Crystal & Space group & Case & Theory & Remark & Surface energy (at mid-range chemical potentials) [J/m²] \\
\hline
CuAl (110) & C2/m, No. 12 & outer planes as cut: Cu/Al/Cu/Cu at depths of 0.0/0.4/0.6/1.0 Å, axes: 12.1 × 4.1 × 6.9 Å & RPBE//rev-vdW-DF2 & not checked against measurements & 1.34 \\